Simulation summary

1. hcp Zn [P63/mmc], (10-10) surface, 13.7 Å film: RPBE work function 4.10 eV [expt.: Zn (P63/mmc): work function = 4.3 eV (approximate value, photoelectric)]